Simulation summary

Cr1 Na1 O4 Rb2 [P2₁] / r2SCAN+U / enthalpy of formation: -2.00 eV per atom